1. (110) surface of silicon with every outermost atom terminated by a single fluorine atom, etch step (*Si)(*SiF)SiF2 + H(g) → (*Si)SiHF2 + *SiF• (H• breaking the Si-Si chain bond; once the site has reacted with 1 F2), simulation box with 1.25 nm² in-plane area: r²SCAN+rVV10 zero-point correction to the reaction energy (from the separated reactants to the product) 0.22 eV
2. (100)-(2×1) Si0.5Ge0.5 with one Cl on each dimer atom, etch step (*Si)2GeCl2 + Cl(g) → (*Si)GeCl3 + *Si• (Cl• breaking the Ge-Si back bond, from the Ge side; once the site has reacted with 1 Cl2), site with one Ge atom initially bonded to two Cl (2.14, 2.24 Å) and two Si (2.37, 2.46 Å), 1.22 nm² surface cell: r²SCAN+rVV10 (remark: includes the strain of a crowded layer; one random arrangement of the alloy; the path was followed in a higher electronic state; without the halogen atom's spin-orbit coupling) zero-point correction to the reaction energy (from the separated reactants to the product) 0.03 eV